First-principles data

crystal, case, method, instantaneous restoring force experienced by Si at time 49.03 fs [eV/Å], instantaneous restoring force experienced by Si at time 60.52 fs [eV/Å], instantaneous restoring force experienced by Si at time 75.92 fs [eV/Å], instantaneous restoring force experienced by Si at time 93.03 fs [eV/Å], instantaneous restoring force experienced by Si at time 115.03 fs [eV/Å]
"Si(111), with one H on each top Si atom", "recoil ejection of Si from the surface, kick along the outward normal to the Si atom, which has 4 Si-Si bonds to the surface and lies 2.26 Å below the highest atom, 1.15 nm² cell at 0 K, one trajectory after a recoil of 13.28 eV", r2SCAN molecular dynamics, 3.29, 1.80, 1.04, 0.81, 0.32